Computed values

r²SCAN run on rhombohedral La2LuAlO6 (R-3, no. 148) finished: orientationally averaged electronic relative permittivity ε_r,∞ = 4.443, mean long-wavelength refractive index = 2.108, linear birefringence (e-ray index minus o-ray index) = -0.086
r²SCAN run on monoclinic Ca3PF3 (P2_1/m, no. 11) (remark: doubtful) finished: orientationally averaged electronic relative permittivity ε_r,∞ = 3.687, mean long-wavelength refractive index = 1.920
r2SCAN+D4 run on MgCdSe2 (P-4m2) finished: orientationally averaged electronic relative permittivity ε_r,∞ = 5.204, mean long-wavelength refractive index = 2.281
GGA-PBEsol run on tetragonal YBiO4 (I4_1/amd, no. 141) (remark: doubtful) finished: orientationally averaged electronic relative permittivity ε_r,∞ = 5.815, mean long-wavelength refractive index = 2.412